monoclinic ordered In₀.₅Al₁.₅O₃ (space group Cm) (under biaxial strain of +1.6% in the (001) plane) was studied in PBEsol, where its longest distance from In to its first shell of neighbours equals 2.053 Å and its strain normal to the (001) plane equals -1.444 %.

Within PBEsol, tetragonal HfSnO₄ (space group I4₁/a) (under 8 GPa) is found to have a volume of 11 Å³ per atom.